When the reaction Si-O + H2S → Si-SH + H-O of one molecule with one Si-O bond in amorphous porous organosilicate (SiCOH) with a 2:3 molar ratio of methyl groups to silicon (Si₂₇C₁₈O₄₅H₅₄ structural model) (typical bond of 1.63 Å prior to the molecule's approach, Si under attack bonded to 3 O and 1 C, departing O bonded to 2 Si, making 143° with the bond) is calculated with r2SCAN+rVV10 (remark: the glass is a bond-switching model), the Bader atomic charge Q of the attacked silicon centre is 3.16 e and the AIM charge on the departing oxygen atom is -1.65 e.
When the reaction Si-O + HCl → Si-Cl + H-O of one molecule with one Si-O bond in B-doped silica glass with B/Si = 4/15 (simulated as Si₃₀B₈O₇₂) (product of attack on a representative 1.62 Å Si–O bond, attacked Si initially coordinated by 4 O, leaving O by 2 Si at 130° to that bond) is calculated with r2SCAN+rVV10 (remark: the glass is a bond-switching model), the Bader atomic charge Q of the attacked silicon centre is 3.20 e, the AIM charge on the departing oxygen atom is -1.46 e, the Bader charge on the Cl atom of the molecule is -0.75 e and the Bader charge of the transferred hydrogen is 0.65 e.
When the reaction Si-O + NH3 → Si-NH2 + H-O of one molecule with one Si-O bond in glassy HfSiO₄ (pre-reaction complex at one 1.6 Å bond chosen for a low-energy transition state, attacked Si bonded to 4 O, leaving O bonded to 2 Si, Si–O–Si angle 130°) is calculated with r2SCAN+rVV10 (remark: a learned potential made the glass; other bonds change too), the Bader atomic charge Q of the attacked silicon centre is 3.25 e, the AIM charge on the departing oxygen atom is -1.64 e, the Bader charge on the N atom of the molecule is -1.28 e and the Bader charge of the transferred hydrogen is 0.46 e.
When the reaction Si-Si + HBr → Si-Br + H-Si of one molecule with one Si-Si bond in a-Si:H supercell of composition H₁₂Si₁₀₈ (hydrogen atomic fraction 10%) (at one 2.43 Å bond picked for a low transition state, with the attacked Si bonded to 4 Si, and the leaving Si to 4 Si at angles of 94°, 104° and 126° to the bond, at the transition state) is calculated with r2SCAN+rVV10 (remark: a learned potential made the glass), the Bader atomic charge Q of the attacked silicon centre is 0.14 e, the AIM charge on the departing silicon atom is -0.04 e, the Bader charge on the Br atom of the molecule is -0.50 e and the Bader charge of the transferred hydrogen is -0.33 e.
When the reaction Si-O + HBr → Si-Br + H-O of one molecule with one Si-O bond in amorphous SiOCN with 11% H (modelled as Si40O40N18C10H14) (at one 1.63 Å bond picked for a low transition state, with the attacked Si bonded to 4 O, and the leaving O to 2 Si at an angle of 156° to the bond, in the product) is calculated with r2SCAN+rVV10 (remark: the glass is a bond-switching model), the Bader atomic charge Q of the attacked silicon centre is 3.10 e, the AIM charge on the departing oxygen atom is -1.49 e, the Bader charge on the Br atom of the molecule is -0.67 e and the Bader charge of the transferred hydrogen is 0.68 e.
We ran r2SCAN+rVV10 on the reaction Si-O + H2S → Si-SH + H-O of one molecule with one Si-O bond in amorphous SiO₂ network averaging 1/6 OH group per Si atom (model stoichiometry Si₃₆O₇₅H₆) (single representative site in the absence of the molecule, bond length 1.59 Å, bond angle 172° at O, nearest neighbors 4 O for the attacked Si and 2 Si for the leaving O) (remark: the glass is a bond-switching model) and found that its Bader atomic charge Q of the attacked silicon centre is 3.27 e and its AIM charge on the departing oxygen atom is -1.64 e.
When the reaction Si-N + HBr → Si-Br + H-N of one molecule with one Si-N bond in amorphous Hf2Si2O5N2 (at one 1.78 Å bond picked for a low transition state, with the attacked Si bonded to 2 O and 2 N, and the leaving N to 1 Si and 3 Hf at angles of 98°, 112° and 136° to the bond, at the transition state) is calculated with r2SCAN+rVV10 (remark: a learned potential made the glass; other bonds change too; the highest of 2 saddles; a higher saddle may lie on the way), the Bader atomic charge Q of the attacked silicon centre is 3.05 e, the AIM charge on the departing nitrogen atom is -1.84 e, the Bader charge on the Br atom of the molecule is -0.62 e and the Bader charge of the transferred hydrogen is 0.45 e.
When the reaction Si-O + HCl → Si-Cl + H-O of one molecule with one Si-O bond in amorphous SiO2 of low density (at one 1.62 Å bond picked as typical, with the attacked Si bonded to 4 O, and the leaving O to 2 Si at an angle of 129° to the bond, at the transition state) is calculated with r2SCAN+rVV10 (remark: the glass is a bond-switching model), the Bader atomic charge Q of the attacked silicon centre is 3.21 e, the AIM charge on the departing oxygen atom is -1.53 e, the Bader charge on the Cl atom of the molecule is -0.73 e and the Bader charge of the transferred hydrogen is 0.67 e.
When the reaction Si-O + HBr → Si-Br + H-O of one molecule with one Si-O bond in glassy La₂Si₂O₇ (at one Si–O bond, 1.68 Å long, picked to give a low transition state, the attacked Si bound to 4 O and the leaving O bound to 2 Si and 1 La at 115° and 122° to the bond, once reacted) is calculated with r2SCAN+rVV10 (remark: a learned potential made the glass; other bonds change too; the molecule splits at another bond first), the Bader atomic charge Q of the attacked silicon centre is 3.10 e, the AIM charge on the departing oxygen atom is -1.50 e, the Bader charge on the Br atom of the molecule is -0.71 e and the Bader charge of the transferred hydrogen is 0.66 e.
When the reaction Si-O + CH3OH → Si-OCH3 + H-O of one molecule with one Si-O bond in amorphous SiOC (9 at.% C, no H, modeled as Si₄₂C₁₀O₆₄) (in the product formed at one typical bond 1.67 Å long, which had 3 O and 1 C around the attacked silicon and 2 Si around the outgoing oxygen at 131° to the bond) is calculated with r2SCAN+rVV10 (remark: the glass is a bond-switching model), the Bader atomic charge Q of the attacked silicon centre is 3.13 e, the AIM charge on the departing oxygen atom is -1.48 e, the Bader charge on the O atom of the molecule is -1.41 e and the Bader charge of the transferred hydrogen is 0.67 e.
When the reaction Si-CH3 + H2S → Si-SH + CH4 of one molecule with one Si-CH3 bond in carbon-doped oxide (SiCOH) with one CH3 per Si (amorphous Si₂₂C₂₂O₃₃H₆₆ model) (at one 1.85 Å bond picked for a low product, with the attacked Si bonded to 2 O and 2 C, and the leaving C to 3 H and 1 Si at angles of 111°, 111° and 112° to the bond, with the molecule beside it, before it reacts) is calculated with r2SCAN+rVV10 (remark: the glass is a bond-switching model), the Bader atomic charge Q of the attacked silicon centre is 3.04 e, the AIM charge on the departing carbon atom is -0.75 e, the Bader charge on the S atom of the molecule is 0.00 e and the Bader charge of the transferred hydrogen is 0.00 e.
When the reaction Si-O + CH3OH → Si-OCH3 + H-O of one molecule with one Si-O bond in glassy Zn₂SiO₄ (molecule-free reference, representative r(Si–O) = 1.65 Å, attacked Si bonded to 4 O, leaving O to 1 Si and 2 Zn at 90° and 161° to the bond) is calculated with r2SCAN+rVV10 (remark: a learned potential made the glass), the Bader atomic charge Q of the attacked silicon centre is 3.22 e and the AIM charge on the departing oxygen atom is -1.48 e.
When the reaction Si-O + CH3OH → Si-OCH3 + H-O of one molecule with one Si-O bond in PSG with a cation fraction P/(P + Si) of 1/9 (model Si₃₂P₄O₇₄) (at one 1.63 Å bond picked for a low transition state and for a low product, with the attacked Si bonded to 4 O, and the leaving O to 2 Si at an angle of 126° to the bond, before the molecule comes) is calculated with r2SCAN+rVV10 (remark: the glass is a bond-switching model), the Bader atomic charge Q of the attacked silicon centre is 3.26 e and the AIM charge on the departing oxygen atom is -1.63 e.
We ran r2SCAN+rVV10 on the reaction Si-O + H2 → Si-H + H-O of one molecule with one Si-O bond in glassy ZrSiO₄ (at one 1.67 Å bond picked for a low product, with the attacked Si bonded to 4 O, and the leaving O to 1 Si and 2 Zr at angles of 98° and 105° to the bond, with the molecule beside it, before it reacts) (remark: a learned potential made the glass) and found that its Bader atomic charge Q of the attacked silicon centre is 3.22 e, its AIM charge on the departing oxygen atom is -1.48 e, its Bader charge of the molecule-derived attacking H is -0.01 e and its Bader charge of the transferred hydrogen is 0.02 e.
When the reaction Si-H + HCl → Si-Cl + H2 of one molecule with one Si-H bond in Si-rich hydrogenated amorphous silicon nitride (a-SiN:H, 13 at.% H, Si₅₂N₅₆H₁₆ supercell) (at one 1.48 Å bond picked for a low transition state, with the attacked Si bonded to 1 H and 3 N, and the leaving H to 1 Si, at the transition state) is calculated with r2SCAN+rVV10 (remark: the glass is a bond-switching model), the Bader atomic charge Q of the attacked silicon centre is 3.01 e, the AIM charge on the departing hydrogen atom is -0.23 e, the Bader charge on the Cl atom of the molecule is -0.68 e and the Bader charge of the transferred hydrogen is 0.12 e.
We ran r2SCAN+rVV10 on the reaction Si-Si + HCl → Si-Cl + H-Si of one molecule with one Si-Si bond in amorphous SiOₓ with x = 1.75 (modelled as Si40O70) (at one 2.38 Å bond picked as typical, with the attacked Si bonded to 3 O and 1 Si, and the leaving Si to 3 O and 1 Si at angles of 107°, 108° and 118° to the bond, at the transition state) (remark: the glass is a bond-switching model; other bonds change too) and found that its Bader atomic charge Q of the attacked silicon centre is 3.01 e, its AIM charge on the departing silicon atom is 2.90 e, its Bader charge on the Cl atom of the molecule is -0.55 e and its Bader charge of the transferred hydrogen is -0.52 e.